Calculated properties

## rock-salt GeS (space group Fm-3m)
rev-vdW-DF2 results
ΔHf: -0.35 eV/atom
experiment: GeS (orthorhombic, Pnma): formation enthalpy -69 kJ/mol